We ran PBEsol ΔSCF on r2SCAN geometries on N on O's site next to a vacancy of O in monoclinic HfO2 (space group P21/c) (charge +1, on the O site with 3 Hf at 2.04 to 2.14 Å and the O site with 4 Hf at 2.14 to 2.25 Å, atom: Hf with 5 O at 2.05 to 2.25 Å and 1 N at 2.07 Å, 2.1 Å from the defect) (remark: such values missed their lab check, which had only other elements; the frozen core may make Hf's shifts 10 to 20% too large) and found that its core-level Hf 4f binding-energy shift (relative to the perfect crystal) is -0.15 eV.